compound & system & functional & remark & Hf 4f7/2 binding energy (referenced to the vacuum level of the adsorbate-free surface, calibrated to one measured line) [eV] \\
\hline
amorphous HfO2 surface with F at an areal density of 6.7 atoms/nm² & surface Hf atom (bonded to 6 O, and to Cl of the adsorbate; 3.9 Å below the adsorbate-free surface's top heavy atom) beside intact adsorbed ZrCl4, coverage 0.84 per nm² & r2SCAN ΔSCF on r2SCAN+rVV10 geometries & its lab check passed, but had no case like this; one small patch, and a learned potential made the glass; the surface is metastable, as it has a lower form; its calibration, in a metal, may not carry over; a bond of the surface opens; less sure for a transition metal in a compound & 22.44 \\